Crystal, Symmetry, experiment, Theory, Enthalpy of formation [eV atom⁻¹]
SiHF3, Cmc21, -, r²SCAN+D4, -2.6
LiMnGaF7, Cc, -, r²SCAN+U, -2.9
NdTaN2, P63/mmc, -, DFT-PBE, -1.2
triclinic magnesium nickel fluoride MgNiF5, "P-1, no. 2", -, r²SCAN+U, -2.6
rhombohedral titanium tantalum nitride Ti4Ta3N7, "R3, no. 146", -, DFT-r2SCAN, -1.6
tetragonal intermetallic TaW2Ni, "P4/nmm, no. 129", -, DFT-PBE, -0.2
monoclinic IrBS3, "C2/c, no. 15", -, DFT-r2SCAN, -0.4
triclinic SbOF3, "P-1, no. 2", -, r²SCAN+D4, -2.1
rhombohedral europium bismuth oxide EuBi2O4, "R-3m, no. 166", -, r²SCAN+rVV10, -1.9
rhombohedral lanthanum copper aluminum oxide La2CuAlO6, "R-3, no. 148", -, DFT-r2SCAN, -2.9
Co2As, Amm2, Co2As (phase not stated): formation enthalpy = -39.7 kJ/mol (298.15 K), DFT-r2SCAN, 0.0
tetragonal thallium aluminum chromium fluoride Tl2AlCrF6, "I4/mmm, no. 139", -, r²SCAN+U, -2.6
Cs2NaCeBr6, Fm-3m, -, DFT-r2SCAN, -2.1
tetragonal intermetallic Eu2Lu4Al5, "I4/mmm, no. 139", -, DFT-r2SCAN, -0.4
tetragonal yttrium magnesium nickel silicide YMg3NiSi2, "P4/nmm, no. 129", -, DFT-PBE, -0.4
tetragonal manganese chromium oxide MnCr2O6, "P42/mnm, no. 136", -, r²SCAN+U, -2.0
hexagonal intermetallic RuAl2, "P6422, no. 181", -, DFT-PBE, -0.7
monoclinic NiCrO5As, "C2/c, no. 15", -, DFT-HSE06, -1.7
rhombohedral barium lanthanum bismuth oxide Ba2LaBiO6, "R-3, no. 148", -, DFT-r2SCAN, -2.6
tetragonal lutetium platinum beryllium silicide LuPt2BeSi, "P4/nmm, no. 129", -, DFT-r2SCAN, -1.0
orthorhombic CuYTeS, "Pnma, no. 62", -, r²SCAN+D4, -1.3
K2MnCrO4, Pc, -, r²SCAN+U, -2.0
ilmenite TiCdO3, -, "formation enthalpy = -1186.6 kJ/mol, or -2.4597 eV/atom (hexagonal, 298 K)", DFT-PBE, -2.3
tetragonal Rb2SeCl2F4, "I4/mmm, no. 139", -, DFT-r2SCAN, -2.0